First-principles data

| crystal | space group | case | theory | result |
|---|---|---|---|---|
| CoRh5Ir6 | Immm | 193Ir Mössbauer spectrum | DFT-r2SCAN | mean IS (vs. metallic Ir) 0.50 mm/s |
| SrMg2Rh2B | #123 | - | DFT-r2SCAN | interband imaginary permittivity ε″ at 3 eV 12; interband imaginary permittivity ε″ at 5 eV 3.5 |
| Nb3Mo3SnSi | #146 | - | DFT-r2SCAN | electron occupation of the 5p subshell per tin atom 2.8; centre of gravity of the occupied Sn 5p states with respect to the Fermi energy -3.73 eV; electron occupation of the 3p subshell per silicon atom 2.8; centre of gravity of the occupied Si 3p states with respect to the Fermi energy -3.65 eV |
| Ta4W5Mo4 | #12 | - | DFT-r2SCAN | Fermi-level DOS projected onto Ta 5d orbitals (per eV per Ta atom) 0.35; Fermi-level DOS projected onto W 5d orbitals (per eV per W atom) 0.31; Fermi-level DOS projected onto Mo 4d orbitals (per eV per Mo atom) 0.34 |
| SrAu3Al2 | #62 | - | DFT-r2SCAN | modulus of rigidity 31.9 GPa; E 84.8 GPa; Poisson ratio (ν) 0.33; density 9.68 g/cm³; B 83.2 GPa; elastic anisotropy (universal index) 0.16 |
| Sc3PdPtIn3 | P-6 | - | DFT-r2SCAN | reflectance (λ = 450 nm) 47 %; reflectance (λ = 550 nm) 55 %; reflectance (λ = 633 nm) 60 %; reflectance (λ = 650 nm) 61 % |
| Pd20Sb7 | #148 | - | DFT-r2SCAN | formation energy -0.4 eV/atom |
| MgAgP | #216 | - | DFT-r2SCAN | shortest Ag–P bond length 2.64 angstrom; shortest Mg–P bond length 2.64 angstrom |